[HSE06@PBE] In3GaSe4, 2D sheet, uniaxially strained in-plane by +2.4%, normal to a shortest lattice vector (remark: doubtful): ionization potential = 6.3 eV